DFT results

crystal & space group & system & theory & remark & result & measured \\
\hline
Ir$_{3}$Nb & Pm$\bar{3}$m & - & DFT-r2SCAN & - & DOS near E$_{F}$ (about ±0.2 eV) 0.345 states/eV per atom; mean Fermi velocity ⟨v$_{F}$⟩ 6.510 10⁵ m/s; VRH shear modulus G 218.1 GPa; VRH Young's modulus 539.2 GPa; second-order elastic constant C$_{11}$ 560.7 GPa; second-order elastic constant C$_{12}$ 230.3 GPa & - \\
monoclinic AlGaO$_{3}$ & C2/m & biaxially strained by -0.75% in the (001) plane & DFT-PBEsol & - & longest center-to-vertex distance in the Ga coordination polyhedron 2.059 angstrom & - \\
ordered InAs$_{0.75}$Sb$_{0.25}$ & Cm & - & PET-OMat-S (machine-learned potential) & - & volume 31.4 Å³ per atom & - \\
ordered PtGe$_{0.5}$Si$_{0.5}$ & Pmc2$_{1}$ & - & DFT-PBEsol & - & D$_{calc}$ 13.10 g cm⁻³; avg. NN distance r$_{NN}$ 2.436 angstrom; lattice constant a 3.663 angstrom; lattice constant b 6.003 angstrom; lattice parameter c 5.658 angstrom; mean distance between the platinum site and the 10 closest atoms 2.702 angstrom & - \\
SnCd$_{2}$GeO$_{6}$ & R3 & - & r2SCAN0 & - & theoretical band gap E$_{g}$ 3.76 eV & - \\
ordered Ta$_{0.5}$Nb$_{0.5}$Co$_{3}$ & P4/mmm & - & DFT-PBE & - & formation energy -0.21 eV/atom & - \\
FeAsO$_{4}$ & Cmcm & - & DFT-PBE & - & D$_{calc}$ 4.386 g cm⁻³; avg. NN distance r$_{NN}$ 1.757 angstrom; lattice constant a 5.539 angstrom; lattice constant b 8.254 angstrom; lattice parameter c 6.451 angstrom; mean distance between the arsenic site and the 4 closest atoms 1.728 angstrom & FeAsO4 (monoclinic, P21/c): density 4.32 g/cm³ (single crystal, specific gravity) \\
Y2ScInN4 & R3m & +2.25% shear strain between [1-100] and [0001] & DFT-PBEsol & - & hole effective mass m$_{h}$* harmonically averaged over directions 0.491 m_0; E$_{strained}$ − E$_{unstrained}$ 1.988 meV/atom; shearing stress 2.168 GPa & - \\
Na$_{3}$SbO$_{4}$ & P$\bar{4}$3n & biaxially strained by +2% in the (111) plane & r2SCAN+rVV10 & - & hole effective mass m$_{h}$* harmonically averaged over directions 3.087 m_0 & - \\
ZrTiS2Se2 & P3m1 & - & PBE+D3(BJ)-ATM & - & lowest zone-centre optic mode frequency (negative when imaginary) 32.64 cm-1 & - \\
SnSiC2 & P3m1 & P3m1 order with 38% unlike pairs & PBE+D3 & doubtful: it includes the strain energy of another functional's geometry & E − E(P3m1 order, 25% unlike pairs) -8.540 meV/atom & - \\
TaLaSr$_{2}$O$_{6}$ & Pmm2 & - & DFT-PBEsol & doubtful & hole effective mass m$_{h}$* harmonically averaged over directions 2.715 m_0 & - \\
InSbO$_{2}$ & R$\bar{3}$m & - & DFT-PBE & - & volume 17.5 Å³ per atom & - \\
ordered AlP$_{0.5}$As$_{0.5}$ & R3m & biaxially strained by +3% in the (0001) plane & DFT-PBEsol & - & lowest zone-centre optic mode frequency (negative when imaginary) 87.87 cm-1; average ε$_{∞}$ 9.132 & - \\
Pb2SeTe & P3m1 & - & MACE-MPA-0 (machine-learned potential) & - & volume 41.5 Å³ per atom & - \\
Hf$_{2}$SrBaO$_{6}$ & Fm$\bar{3}$m & biaxially strained by -2.4% in the (001) plane & DFT-r2SCAN & - & D$_{calc}$ 8.252 g cm⁻³; avg. NN distance r$_{NN}$ 2.200 angstrom; shortest bond length from Ba to its first coordination sphere 2.854 angstrom; longest center-to-vertex distance in the Ba coordination polyhedron 2.908 angstrom; ε$_{⊥}$ (normal to the (001) plane) 1.238 % & - \\
BAlAs2 & P3m1 & - & DFT-r2SCAN & - & volume 18.3 Å³ per atom & - \\
Zn$_{2}$Hg$_{3}$BeSe$_{6}$ & Cm & in the BeHg$_{3}$Zn$_{2}$S$_{6}$ lattice & DFT-PBEsol & doubtful: a control may not isolate what it is meant to, or may not be quite as described & m$_{e}$* 0.07 m_0 & - \\
TaTiN$_{2}$ & P$\bar{6}$m2 & - & MACE-MPA-0 (machine-learned potential) & - & VRH shear modulus G 176.0 GPa; VRH Young's modulus 438.3 GPa; second-order elastic constant C$_{11}$ 624.0 GPa; second-order elastic constant C$_{12}$ 208.8 GPa; second-order elastic constant C$_{13}$ 133.0 GPa; second-order elastic constant C$_{33}$ 439.5 GPa & - \\
BiInCu$_{6}$ & Pmm2 & biaxially strained by +1.5% in the (001) plane & PET-MAD-S 1.6 (machine-learned potential) & - & E$_{strained}$ − E$_{unstrained}$ 2.148 meV/atom; direction-averaged in-plane stress σ$_{ip}$ (positive for tension) 1.541 GPa & - \\
ZnHg$_{2}$Te$_{3}$ & C2 & - & DFT-PBEsol & - & m$_{e}$* 0.23 m_0 & - \\
NiCo$_{4}$Si$_{10}$ & R$\bar{3}$m & - & DFT-PBE & - & lattice constant a 3.793 angstrom; lattice parameter c 46.54 angstrom; D$_{calc}$ 4.943 g cm⁻³; avg. NN distance r$_{NN}$ 2.305 angstrom; shortest bond length from Si to its first coordination sphere 2.282 angstrom; longest center-to-vertex distance in the Si coordination polyhedron 2.693 angstrom & - \\
In$_{2}$ScBN$_{4}$ & P3m1 & - & DFT-r2SCAN & - & volume 13.1 Å³ per atom & - \\
SiO$_{2}$ & P6$_{4}$22 & biaxially strained by -2.4% in the (0001) plane & PET-OMAD-S (machine-learned potential) & - & E$_{strained}$ − E$_{unstrained}$ 6.712 meV/atom; direction-averaged in-plane stress σ$_{ip}$ (positive for tension) -3.218 GPa & - \\
AuTeI & P2$_{1}$/c & - & PBE+D3(BJ) & - & formation energy -0.22 eV/atom & - \\
CoRu$_{3}$ & P$\bar{6}$m2 & - & PET-OMat-S (machine-learned potential) & - & volume 13.1 Å³ per atom & - \\
ZrHf$_{5}$N$_{6}$ & P2/m & +1% uniaxial strain parallel to [010] & DFT-r2SCAN & - & lattice constant a 5.539 angstrom; lattice constant b 3.226 angstrom; lattice parameter c 7.814 angstrom; D$_{calc}$ 12.70 g cm⁻³; avg. NN distance r$_{NN}$ 2.243 angstrom; shortest bond length from N to its first coordination sphere 2.223 angstrom & - \\
alpha-Si$_{3}$N$_{4}$ & P31c & +2.4% (10$\bar{1}$0) biaxial strain, out-of-plane dimension fixed & GFN1-xTB (tight binding) & - & E$_{strained}$ − E$_{unstrained}$ 17.46 meV/atom; direction-averaged in-plane stress σ$_{ip}$ (positive for tension) 9.771 GPa & - \\
Ga3AsP2O12 & C2 & +1.6% biaxial strain in the (001) plane & DFT-r2SCAN & - & volume 13.5 Å³ per atom & - \\
RuMo & P$\bar{6}$m2 & at a pressure of 2.5 GPa & DFT-r2SCAN & without LO-TO splitting & highest Γ-point phonon frequency 149 cm-1 & - \\
Ta$_{2}$ZrHfO$_{8}$ & Pm & - & DFT-PBE & doubtful: it includes the strain energy of another functional's geometry & formation energy -2.96 eV/atom & - \\
IrSrBa$_{2}$O$_{6}$ & Fm$\bar{3}$m & -3% uniaxial strain parallel to [001] & DFT-PBEsol & not the ground state & D$_{calc}$ 7.108 g cm⁻³; avg. NN distance r$_{NN}$ 2.161 angstrom; shortest bond length from Sr to its first coordination sphere 2.247 angstrom; longest center-to-vertex distance in the Sr coordination polyhedron 2.354 angstrom; average strain perpendicular to the loading direction 0.700 % & - \\